formula  case  theory  remark  result
gaseous MgH(iPr)⁻  doublet, anion of: hydrido(isopropyl)magnesium  ωB97X-D3(BJ)  -  zero-point energy 2.591 eV
gaseous AlMe2(NH2)⁻  doublet, anion of: amidodimethylaluminium  ωB97X-D3(BJ)  more diffuse functions might bind the anion more; the ion is at best metastable  zero-point energy 2.585 eV
gaseous In(allyl)2⁺  singlet, cation of: bis(allyl)indium  ωB97X-D3(BJ)  -  zero-point energy 3.824 eV
gaseous SiOBr2⁺  doublet, cation of: dibromooxosilicon  ωB97X-D3(BJ)  -  zero-point energy 0.157 eV
gaseous Pd(CO)⁻  doublet, anion of: carbonylpalladium  ωB97X-D3(BJ)  -  zero-point energy 0.177 eV
gaseous InI⁺  doublet, cation of: indium monoiodide  ωB97X-D3(BJ)  the ion may have a lower form  zero-point energy 0.012 eV; harmonic wavenumber 187 cm-1
gaseous RuCl3(NH2)  name: amidotrichlororuthenium  ωB97X-D3(BJ)  -  zero-point energy 0.838 eV; lowest harmonic wavenumber 105 cm-1; highest harmonic wavenumber 3645 cm-1
gaseous TeH(OEt)⁻  doublet, anion of: ethoxohydridotellurium  ωB97X-D3(BJ)  -  zero-point energy 2.012 eV
gaseous GeClI2  name: chlorodiiodogermyl radical  ωB97X-D3(BJ)  -  zero-point energy 0.076 eV
gaseous InEtCl2⁺  doublet, cation of: dichloro(ethyl)indium  ωB97X-D3(BJ)  -  zero-point energy 1.773 eV
gaseous ReCl3  name: rhenium trichloride  ωB97X-D3(BJ)  -  zero-point energy 0.091 eV
gaseous Al(nPr)Cl⁻  singlet, anion of: chloro(propyl)aluminium  ωB97X-D3(BJ)  -  zero-point energy 2.543 eV
gaseous CH4  name: methane  ωB97X-D3(BJ)  -  zero-point energy 1.223 eV; lowest harmonic wavenumber 1344 cm-1; highest harmonic wavenumber 3171 cm-1
gaseous InMe2(NMe3)  name: dimethyl(trimethylamine)indium  ωB97X-D3(BJ)  -  zero-point energy 5.275 eV
gaseous Ir(OAc)2  name: bis(acetato)iridium  ωB97X-D3(BJ)  -  zero-point energy 2.837 eV
gaseous La(OH)3  name: trihydroxolanthanum  ωB97X-D3(BJ)  -  zero-point energy 0.996 eV; lowest harmonic wavenumber 37 cm-1; highest harmonic wavenumber 3983 cm-1